DFT results

Formula & Symmetry & Case & Method & Workfunction [eV] \\
\hline
Li$_{10}$BaMg$_{2}$ intermetallic & #69 & (0 1 0) slab & r²SCAN & 2.92 \\